r2SCAN+rVV10 run on short-circuited Pt/BaTiO3/Pt heterostructure (tetragonal P4mm film, all layers (001)-oriented), 16 cation planes thick, ending in TiO2 below and BaO above, fcc Pt strained to fit the film, abrupt single-domain model, polarized toward the top interface, reached by spontaneous reversal from the opposite polarity, at the interface that the polarization points toward (remark: not checked against measurements) finished: density of atomic contacts across the interface between film-side Ba and electrode-side Pt = 31.8 per nm², length of the shortest contact between barium in the film and platinum in the electrode = 3.17 Å, ⟨d⟩ of Ba(film)–Pt(electrode) contacts = 3.98 Å